Calculated properties

Within r2SCAN+rVV10, the etch step *ZnF + HF(g) → *ZnF-F + H (on 1 O), where F is shared with Zn (HF splitting its H-F bond; once the site has reacted with 1 HF) on pristine (10-10) facet of hexagonal wurtzite ZnO (A_cell = 1.34 nm²) is found to have a Zn-F distance at the transition state (a bond that the reaction forms) of 2.16 Å, a scissile F–H bond length in the transition structure of 1.13 Å and a lower limit of the transition-state imaginary vibrational frequency of 243 cm-1.